First-principles data

Task: estimate the HISS result for an O vacancy plus 2 F near the a-SiO2/a-InGaZnO4 heterointerface, model 2 (in the amorphous InGaZnO4, 6.6 Å away from interface 1) (remark: one site in one model; a nearby site is lower; a lower state of another sort isn't counted; a lower structure may be missing; not checked against measurements).
Answer: binding energy of 2 F relative to free atoms (positive = bound), with the Fermi level at the valence band maximum of amorphous InGaZnO4 4.67 eV and Eb relative to 2 free F atoms (positive if bound), EF at midgap of a-InGaZnO4 8.23 eV